DFT results

We ran LAK on LiSi2P3 in Cmc2_1 and found that its magnetic moment per atom is 0.00 Bohr magnetons per atom.
We ran r²SCAN on MgZn3Se4 in I-42m and found that its magnetic moment per atom is 0.00 Bohr magnetons per atom.
When LaGaO3 in Pm-3m is calculated with r²SCAN, the magnetic moment per atom is 0.00 Bohr magnetons per atom.
When α″-Fe8N is calculated with r²SCAN, the magnetic moment per atom is 2.34 Bohr magnetons per atom. When it is measured, the saturation moment per atom is 2.13 μB (α′, body-centred tetragonal).
When Mn11Ge8 in Pnma is calculated with r²SCAN, the magnetic moment per atom is 1.72 Bohr magnetons per atom. Experiment gives it a saturation moment per atom of 0.029 μB (Mn11Cr8 type, ferromagnetic state above 150 K).
We ran r²SCAN on BaPdSn3 in I4mm and found that its magnetic moment per atom is 0.00 Bohr magnetons per atom.
We ran HSE06 on In2V2O7 in C2/m and found that its magnetic moment per atom is 0.18 Bohr magnetons per atom.
We ran r²SCAN on Na2Bi4O7 in C2/c and found that its magnetic moment per atom is 0.00 Bohr magnetons per atom.
When Mn2FeGa3 in C2/m is calculated with r²SCAN, the magnetic moment per atom is 0.00 Bohr magnetons per atom.
We ran r²SCAN on MgIn2GeN4 in I-4 and found that its magnetic moment per atom is 0.00 Bohr magnetons per atom.
We ran r2SCAN+rVV10 on Tl2TeS3 in Pnma and found that its magnetic moment per atom is 0.00 Bohr magnetons per atom.
We ran r²SCAN on Sr3BiO6 in R-3 and found that its magnetic moment per atom is 0.10 Bohr magnetons per atom.
When Ba8As5H in I-4 is calculated with r²SCAN, the magnetic moment per atom is 0.00 Bohr magnetons per atom.
We ran HSE06+D3 on AsCl3 in P212121 and found that its magnetic moment per atom is 0.00 Bohr magnetons per atom.
When LiPdBe4 in F-43m is calculated with r²SCAN, the magnetic moment per atom is 0.00 Bohr magnetons per atom.
We ran r²SCAN on MgPd in P4/mmm and found that its magnetic moment per atom is 0.00 Bohr magnetons per atom.